First-principles data

ScB (R-3m) was studied in r2SCAN+rVV10, where its shear modulus μ equals 85 GPa and its modulus of elasticity equals 206 GPa.
Within r2SCAN+rVV10, CsRb2InAs2 (Ibam) (temperature: 300) is found to have a r2SCAN-BTE phonon thermal conductivity at 300 K, maximised over all directions of 0.64 W/m-K, a lattice contribution to the thermal conductivity at 300 K (directional average, single isotope per element, r2SCAN + BTE) of 0.49 W/m-K, a four-phonon scattering fraction for heat-carrying modes at 300 K from the Boltzmann transport equation with r2SCAN of 17.0 %, a phonon MFP at 50% of cumulative κL at 300 K from the Boltzmann transport equation with r2SCAN of 4.2 nm, a lattice thermal conductivity along the a axis at 300 K from the Boltzmann transport equation with r2SCAN of 0.47 W/m-K and a κL along b at 300 K (r2SCAN, phonon BTE) of 0.37 W/m-K.
Within r2SCAN, BaPd2O3 (Cmmm) is found to have a ΔEf of -1.28 eV/atom.
TlVCl6 (C2/c) was studied in r2SCAN+rVV10, where its dn_avg/dP equals 130.78 10⁻³ per GPa, its largest stress-optical coefficient equals 255.72 per TPa, its maximum M2 (longitudinal acoustic mode) equals 1381.9 10⁻¹⁵ s³/kg and its maximum Brillouin figure of merit n⁷p²/(ρv) equals 6112 10⁻⁹ m² s/kg.